| formula | space group | system | method | remark | result |
|---|---|---|---|---|---|
| Ir2PdSi2 | P4/mbm | (100) surface, 17.5 Å film | HSEsol+SOC | - | work function 5.13 eV |
| ZrSi2O6 | C2/c | As substituting for O (site 3 of 3), 1 in 24 | HSE06 hybrid DFT | - | calculated widest gap near the Fermi level 2.366 eV; calculated gap between filled and empty levels 2.366 eV; net spin moment of the cell 1 μB; largest spin moment on one atom 0.393 μB |
| InGa3N2As2 | Pm | neutral Ga vacancy (site 1 of 3), 32-atom cell | OFR2 | - | density of states within about 0.4 eV of the Fermi level 0.141 states/eV per atom |
| HgB2SnO6 | R-3 | - | r2SCAN meta-GGA | - | lattice constant a 4.896 Å; lattice constant c 15.96 Å |
| CGa2V6 | - | (101)-oriented slab, roughly 9 angstroms thick, using the ordered phase's crystallographic axes, outermost vanadium atoms replaced by tungsten | GGA-PBEsol | - | mean distance to the nearest neighbour 2.150 Å; height between the outermost atoms 7.528 Å; distance from a replaced site to the nearest atom of the rest of the film 1.964 Å |
| CuO3Sr2 | Immm, #71 | point defect H_O (next to 2 Cu), dopant: H, 6.67% | HISS | - | density of states within about 0.4 eV of the Fermi level 0.022 states/eV per atom |
| BNbO4 | F-43m | (110) surface, 13.4 Å film | HSE06 hybrid DFT | - | electron affinity 4.45 eV |
| Sc4Zr5 | I4/mmm | (110) surface, 6.7 Å film | r²SCAN+D3(BJ)-ATM | - | density of states within about 0.2 eV of the Fermi level 1.769 states/eV per atom |
| Co2AgAl4 | R3m | Pt substituting for Co (3-fold site), 1 in 8 | r2SCAN meta-GGA | - | density of states within about 0.4 eV of the Fermi level 0.459 states/eV per atom; spin polarisation near the Fermi level -28.13 %; net spin moment of the cell 7.513 μB; largest spin moment on one atom 1.535 μB |
| Sc2GaSn3 | I41/amd | (001) surface, 7.5 Å film | TM | doubtful: it includes the strain energy of another functional's geometry | surface energy 1.23 J/m2 |
| K3Ta2BiO9 | P-3m1 | W substituting for Ta, 1 in 4 | LAK | - | net spin moment of the cell 1 μB; largest spin moment on one atom 0.183 μB |
| BaSi2 | P4332 | Bi substituting for Si, 1 in 32 | WC | doubtful: the moment doesn't fit the electron count, so bands are partly filled on this k-mesh | net spin moment of the cell 0.740 μB; largest spin moment on one atom 0.052 μB |